DFT results

1. beta-Si3N4, nitrogen on the silicon site (NSi), total spin moment of 1 μB in the -2 charge state and 0 μB in the -3 charge state: r²SCAN (remark: the carrier changes its orbital on the way; from an extrapolated curve; such barriers missed their lab check, and real ones can be far lower) classical hole-capture energy barrier from the crossing of the configuration-coordinate curves, initial charge -3 0.62 eV